At the r²SCAN on HSE06 geometries level, Sn on In's site next to a vacancy of Zn in InGaZnO4 [P2/m] (Ga and Zn ordered in rows, charge 0, spin 1/2, on the In site with 6 O at a mean 2.19 Å, about C1 symmetry, nucleus: O with 2 Ga at 1.87 to 2.17 Å and 2 Zn at 2.00 to 2.02 Å, 2.53 Å from the atom with the most spin) (remark: this charge is never the stable one; in a test radical the isotropic part was over 25% off the all-electron value) shows an isotropic ¹⁷O hyperfine constant A_iso of -13.8 MHz and a ¹⁷O anisotropic HFCC A_aniso (A∥ = A_iso + 2A_aniso) of -16.6 MHz. At the PBEsol on rescaled r²SCAN geometries level, cleavage fracture on (010) planes in hafnium oxide [No. 14] (baddeleyite structure, axes a < b < c, β = 100°, cut between atomic planes 0.08 Å apart, with O outermost on both sides) (remark: not checked against measurements; may depend on the slab's thickness; the slab may have begun to change phase, so it may depend on the thickness) shows an ideal work of separation to form two surfaces relaxed with (1×1) periodicity of 3.11 J m⁻². According to HSE06 on r²SCAN geometries, an O atom (neighbours Ga at 1.86 Å (which has 3 O), Zn at 2.01 Å (4 O), Zn at 2.04 Å (4 O), Zn at 2.05 Å (4 O); 2.9 Å from the defect) at an O vacancy (charge +1; the missing O was bonded to 2 Ga and 1 Zn; nearest metals Ga at 1.6 Å, Zn at 2.0 Å, Ga at 2.9 Å, Zn at 3.0 Å and Ga at 3.4 Å) in a-Ga-Zn-O (cation ratio Ga:Zn = 1:5) (remark: a learned potential made the glass; this form is never the stable one in HSE06) has an integrated s spin density within the atom's PAW sphere of 0.006 electrons and a np↑ − np↓ within the atomic PAW sphere of 0.057 electrons. At the LDA on r²SCAN+rVV10 geometries level, a slab model of the orthorhombic Pca21 ZrO2 (011) surface (free-standing, 8 cation layers) (polar axis c, with 1 × (3 O replaced by 2 N) on each face per 38 Å² cell) (remark: not checked against measurements; it may have no barrier to the lower form; only metastable) shows an E_vac(P+ face) − E_vac(P− face) of -0.90 eV.